Computed values

IrFe₂O₆ (space group P4₂/mnm) by r2SCAN (remark: the magnetic order is undecided) → largest local moment 3.46 μB, saturation magnetisation μ_0M_s 0.00 T, magnitude of the spin polarisation P at the Fermi energy 0.0 %, energy of the lowest non-ferromagnetic order relative to the ferromagnetic state -2 meV per magnetic atom
MnNa₂F₅ (space group P4/mcc) by r²SCAN+U → largest local moment 3.29 μB, saturation magnetisation μ_0M_s 0.00 T, energy of the lowest non-ferromagnetic order relative to the ferromagnetic state -56.4 meV per magnetic atom
Co₄Mn₂WGe (space group P4/mmm) by r2SCAN → largest local moment 3.46 μB, saturation magnetisation μ_0M_s 1.42 T, magnitude of the spin polarisation P at the Fermi energy 92 %, energy of the lowest non-ferromagnetic order relative to the ferromagnetic state 152 meV per magnetic atom
Ca2MnCuSi2 (space group Pccm) by r2SCAN → largest local moment 3.54 μB, saturation magnetisation μ_0M_s 0.00 T, magnitude of the spin polarisation P at the Fermi energy 0.0 %, energy of the lowest non-ferromagnetic order relative to the ferromagnetic state -11 meV per magnetic atom